Simulation summary

H_i close to the Ge(001)–GeO2 boundary, 3.7 Å into the amorphous GeO2 from interface 1, bonded to 1 O at charge +1, bonded to 1 O at charge -1 | DFT-HSE06 (remark: one site in one model; shallow levels aren't counted; the H stays a proton, with its electrons on the stack's own atoms) | ground-state charge state in the p-type limit (EF at the Ge VBM): 1 e | most stable charge state for a Fermi level at the Ge conduction-band edge: 0.00 e